Simulation summary

[r²SCAN+rVV10 with PBEsol's Born charges and ε∞] anatase (TiO₂)_8 containing 5 substitutional Sn at Ti positions, one special quasirandom structure, stress-free, space group P2, ideal anatase axes ordered a ≤ b, monodomain, fixed strain, T = 0 K (remark: this method missed its lab check): lowest principal static permittivity = 11.9, middle principal static permittivity = 15.5, highest principal static permittivity = 17.5
[DFT-LDA] CaHfO₃ in its perovskite form, (110)-oriented film under +2% biaxial strain, Pnma phase, pseudocubic axes with a ≤ b, single domain, constant strain, T = 0 K (remark: not checked against measurements): lowest principal static permittivity = 23.6, middle principal static permittivity = 25.0, highest principal static permittivity = 57.2
[r²SCAN+rVV10 with PBEsol's Born charges and ε∞] anatase TiO2, (112) film at +0.5% biaxial strain, space group C2/c, the ideal anatase cell's axes a ≤ b, single domain at 0 K and fixed strain (remark: this method missed its lab check): lowest principal static permittivity = 28.0, middle principal static permittivity = 58.2, highest principal static permittivity = 60.4
[GGA-PBEsol] B1-MgO/B1-BeO (111) superlattice, 4 and 2 cation planes in turn, stress-free, space group Cm, pseudocubic axes a ≤ b ≤ c, single domain at 0 K and fixed strain (remark: not checked against measurements; the rock-salt cell is partly reconstructed; functionals give different space groups; r2SCAN+rVV10 misses the rise in permittivity seen in real (Be,Mg)O films): lowest principal static permittivity = 8.55, middle principal static permittivity = 12.0, highest principal static permittivity = 12.1